[HSE06] CdAl₄P₄Te (R3m): calculated minimum vertical band gap = 1.638 eV
[PET-OMAD-S (machine-learned potential)] LuZrRu₂ (Fm-3m): compression modulus = 160 GPa